Computed values

1. C8H6Br4 (space group P-1): rVV10 (remark: doubtful) electron effective mass 2.72 electron masses